## bare Ru(0001), reaction HexSH → C6H13S* + H* (by C-H scission; HexSH = hexanethiol), 1.01 nm² cell
optB88-vdW//r2SCAN+rVV10 results
remark: r2SCAN+rVV10 missed its lab check on barriers; a lower path may exist
activation barrier (from the adsorbed state): 0.76 eV
transition-state energy (relative to the separated reactants): -1.19 eV

## gas-phase dissociation GeCp2 → GeCp + Cp
B2GP-PLYP-D3(BJ)//ωB97X-D3(BJ) results
remark: not checked against measurements
bond dissociation energy at 0 K: 2.89 eV

## ordered In₀.₇₅Al₀.₂₅As in P4̄3m, cubic, point defect Siᵢ, ordered alloy, under the most favorable growth conditions for the defect, Δμ_Si = 0 eV relative to the elemental phase
r2SCAN+rVV10 with HSE06 band edges results
remark: a lower state may be missing; not checked against measurements
formation energy with Fermi level at valence band top (charge +3): 1.79 eV
formation energy with Fermi level at valence band top (charge +2): 1.71 eV
formation energy with Fermi level at valence band top (charge 0): 3.62 eV
formation energy with Fermi level at valence band top (charge -1): 5.29 eV
formation energy with Fermi level in mid gap: 2.74 eV

## the gas-phase dissociative ionization e⁻ + HfF3 → HfF2⁺ + F + 2 e⁻
r2SCAN-D4//ωB97X-D3(BJ) results
remark: not checked against measurements
thermochemical threshold energy at 0 K: 14.44 eV